| Formula | Symmetry | System | Method | Remark | Result |
|---|---|---|---|---|---|
| Al | Fm-3m, no. 225 | F in an interstitial position | RPBE + defect scattering theory | - | Δρ0/c in the dilute limit 2.53 μΩ cm per at.% |
| ZrN | Fm-3m, no. 225 | Ti in an interstitial position | DFT (r2SCAN) | - | QTAIM atomic charge q(Ti) 1.34 e; magnetic moment on the Ti atom 0.0 μB; relaxation volume 20.1 Å3; shortest Ti-N interatomic distance 1.98 angstrom; shortest Ti-Zr interatomic distance 2.40 angstrom |
| otherwise hydrogen-terminated Si(110) surface | - | reaction Si3H8(g) → Si3H7* + H* (dissociative adsorption) at two bonded surface atoms (bare Si and bare Si), simulation box cross-sectional area: 1.25 nm2 | HSE06-D3(BJ)//r2SCAN+rVV10 with a CCSD(T) cluster correction | not checked against measurements | E_ads before reaction (negative = bound) -0.66 eV; ΔE_rxn (separated reactants → product) -2.59 eV |
| amorphous Cu65C35 (a-Cu65C35) | - | generated by melt quenching | DFT (PBEsol) | some light atoms bonded to each other; not fully relaxed; a learned potential made the glass | typical nearest-neighbour C–C separation 1.32 angstrom; typical distance from C to its nearest Cu neighbor 1.95 angstrom; typical nearest-neighbour Cu–Cu separation 2.43 angstrom |